Computed values

PET-OMAD-S+D3(BJ) (machine-learned potential) run on Hg3S2Te (C2), Br substituting for S, 1 in 8 finished: substitution energy = -0.17 eV
DFT (r2SCAN) run on monoclinic PtPdSi2 (No. 11), Pd-site Cd, biaxially strained by -3% in the ordered crystal's own (010) plane, 1 out of 8 (remark: doubtful: it includes the strain energy of another functional's geometry) finished: substitution energy = 3.08 eV